DFT results

CsFeCl4 in Pnma; r2SCAN+U+rVV10; elastic stiffness constant C66: 1.0 GPa
intermetallic Ca3Cu2Ga9 in Immm; r2SCAN; elastic stiffness constant C66: 63.4 GPa
intermetallic V5Co in Cmmm; r2SCAN; elastic stiffness constant C55: 44.3 GPa
intermetallic CaY3Mg4 in P4/mmm; r2SCAN; elastic stiffness constant C12: -1.6 GPa; elastic stiffness constant C66: 13.9 GPa